Computed values

| Crystal | Symmetry | Functional | Remark | Magnetic moment [Bohr magnetons per atom] |
|---|---|---|---|---|
| Hf8Zn7MgF48 | R-3 | PBE0 | - | 0.00 |
| PdGd | Cmcm | DFT-r2SCAN | the magnetic order is undecided | 3.71 |